{"formula": "Fr2PoCl4Br2", "sg": "I4/mmm", "xc": "GGA-PBEsol", "volume per atom [A^3/atom]": 34.7}
{"formula": "FeIr2", "sg": "C2/m", "xc": "GGA-PBEsol", "remark": "not the ground state", "volume per atom [A^3/atom]": 13.0}
{"formula": "Zr4PtIn3", "sg": "P4/mmm, #123", "xc": "GGA-PBEsol", "volume per atom [A^3/atom]": 20.4}
{"formula": "Hf2ZrRu3Co3Al3", "sg": "Imm2, #44", "xc": "HSE", "volume per atom [A^3/atom]": 14.3}
{"formula": "ScSb5Se3Te6", "sg": "Cm", "xc": "r2SCAN+D3(BJ)", "volume per atom [A^3/atom]": 30.6}
{"formula": "gallium orthotantalate", "sg": "C2/m, #12", "xc": "SOGGA", "volume per atom [A^3/atom]": 12.5}
{"formula": "Mg2AgGaSe4", "sg": "I-42m, #121", "xc": "HSE", "volume per atom [A^3/atom]": 25.7}
{"formula": "Li2MgIn", "sg": "Fm-3m, #225", "xc": "GGA-PBEsol", "volume per atom [A^3/atom]": 18.2}
{"formula": "Zr3MoZn2", "sg": "Cmmm, #65", "xc": "r2SCAN+SOC", "volume per atom [A^3/atom]": 18.5}
{"formula": "Al2In4N4SbP", "sg": "Cm, #8", "xc": "HSE", "volume per atom [A^3/atom]": 17.5}
{"formula": "Pb4CdS3Te2", "sg": "C2/m, #12", "xc": "SevenNet-0 (machine-learned potential)", "volume per atom [A^3/atom]": 28.6}
{"formula": "Ba2Ca7", "sg": "P-31m, #162", "xc": "GGA-PBEsol", "volume per atom [A^3/atom]": 44.0}
{"formula": "Pt2NiCuAl6", "sg": "P3m1, #156", "xc": "GGA-PBEsol", "volume per atom [A^3/atom]": 15.0}
{"formula": "Na2Cd2PSb", "sg": "Cm, #8", "xc": "r²SCAN", "volume per atom [A^3/atom]": 24.7}
{"formula": "WMnRh6", "sg": "P4/mmm, #123", "xc": "GGA-PBEsol", "volume per atom [A^3/atom]": 13.6}
{"formula": "Mn8Co10NiPd", "sg": "I4/mmm", "xc": "GGA-PBEsol", "volume per atom [A^3/atom]": 11.2}
{"formula": "YAg2GaAl", "sg": "P4/nmm, #129", "xc": "GGA-PBEsol", "volume per atom [A^3/atom]": 19.2}
{"formula": "IrSb2", "sg": "P21/c", "xc": "MACE-MPA-0+D3(BJ) (machine-learned potential)", "volume per atom [A^3/atom]": 21.9}
{"formula": "HfNb3Rh12", "sg": "Im-3m, #229", "xc": "GGA-PBEsol", "volume per atom [A^3/atom]": 14.3}
{"formula": "RbTiSe2", "sg": "C2/c, #15", "xc": "HSE", "volume per atom [A^3/atom]": 33.7}
{"formula": "Sr6Pt2Pd", "sg": "P-31m, #162", "xc": "GGA-PBEsol", "volume per atom [A^3/atom]": 36.2}
{"formula": "ZrV3C4", "sg": "R-3m, #166", "xc": "GGA-PBEsol", "volume per atom [A^3/atom]": 9.7}
{"formula": "PdPtIn2F12", "sg": "C2/m, #12", "xc": "rev-vdW-DF2", "volume per atom [A^3/atom]": 14.4}
{"formula": "Pt3S3Te2Se", "sg": "Cm, #8", "xc": "HSE06+D3(BJ)", "volume per atom [A^3/atom]": 19.9}